DFT results

BaAgSbSe3 in P2_1/m by GGA-PBEsol -> elastic Debye temperature 203.2 K
In2GaPSb2 in P3m1, (11-20)-oriented surface, 6.5 Å film by r²SCAN -> electron affinity 4.45 eV
SnAsSe3 in R3m, atomically thin sheet, 1 layer by N12 -> work function 4.77 eV
rhombohedral BaTiO3, substitutional chromium impurity at the titanium site, 25% Cr by PBEsol+DMFT -> largest lasting moment of a d shell in the paramagnet 1.990 μB, largest instantaneous moment of a d shell 2.343 μB